Crystal, System, Method, Remark, Total electron-impact ionization cross section Q_ion(50 eV) [Å²], Total electron-impact ionization cross section Q_ion(70 eV) [Å²], Total electron-impact ionization cross section Q_ion(100 eV) [Å²], Total electron-impact ionization cross section Q_ion(200 eV) [Å²], Total electron-impact ionization cross section Q_ion(500 eV) [Å²], Total electron-impact ionization cross section Q_ion(1000 eV) [Å²]
gaseous La(iPrCp)2, name: bis(isopropylcyclopentadienyl)lanthanum, binary-encounter-Bethe (BEB) theory on G0W0 levels//ωB97X-D3(BJ), not checked against measurements, 49.6, 51.1, 48.7, 37.6, 21.6, 13.0